{"compound": "ordered Sc0.5Al0.5N", "system": "(11-20)-oriented film, thickness ≈ 8 Å, indexed as {110} in the underlying cubic cell, In substituted for the outermost Al", "method": "HSE06", "IP [eV]": 4.18}
{"compound": "MgSiO3", "space_group": "C2/m, No. 12", "experiment": "MgSiO3 (perovskite, Pnma): bulk modulus 260 GPa (isothermal, approximate value)", "method": "rigid-ion Morse (force field)", "B0 [GPa]": 145}